When In32GeBi30Te (Pmm2) is calculated with r2SCAN+rVV10, the shear modulus of elasticity is 14 GPa and the modulus of elasticity in tension is 38 GPa.
When ZnCu4Ni (C2) is calculated with DFT-r2SCAN, the shear modulus of elasticity is 59 GPa and the modulus of elasticity in tension is 158 GPa.
When BaBAsO5 (P3121) is calculated with DFT-r2SCAN, the shear modulus of elasticity is 44 GPa and the modulus of elasticity in tension is 113 GPa.
We ran DFT-r2SCAN on Ru4HgNa3O12 (R3) and found that its shear modulus of elasticity is 32 GPa and its modulus of elasticity in tension is 85 GPa.